DFT results

[HSE06@PBE] AlBPSb [R3m, #160]: theoretical band gap Eg = 1.3 eV
[PBE+D3(BJ)] Si3P4 [P63/m], at 1.5 GPa: theoretical band gap Eg = 0.0 eV
[LDA] wurtzite AlN [P63mc], -0.8% uniaxial strain along [0001]: theoretical band gap Eg = 4.4 eV; vs observed: unstrained AlN (P63mc): band gap 6.23 eV (300 K)
[PBEsol] InAlSb2 [P-4m2], -0.75% biaxial strain in the (001) plane: theoretical band gap Eg = 0.6 eV
[PBE] Ag5HgSbO6 [P-31c], -2.4% biaxial strain in the (11-20) plane: theoretical band gap Eg = 0.0 eV
[PBEsol] shandite Ni3Pb2S2, (0001) plane strained biaxially by +3%, remaining dimensions unchanged: theoretical band gap Eg = 0.0 eV
[HSE03] Sc2LuAlO6 [P-6m2, #187]: theoretical band gap Eg = 5.0 eV
[PBE] MnP-type chromium phosphide [Pnma, #62], +0.75% biaxial strain parallel to (001): theoretical band gap Eg = 0.0 eV